Computed values

* (311)-oriented Ti2WNi surface (Fm-3m, no. 225), no spin: r²SCAN surface energy 2.6 J/m²
* (21-31)-oriented SrLa7GaAl7O24 surface (R3, no. 146): r²SCAN surface energy 1.6 J/m²
* (110)-oriented Ba2AuO3 surface (Immm, no. 71): r²SCAN+rVV10 surface energy 0.6 J/m²
* (101)-oriented Nb3Co2NiSi3 surface (Pnma, no. 62): r²SCAN surface energy 2.8 J/m²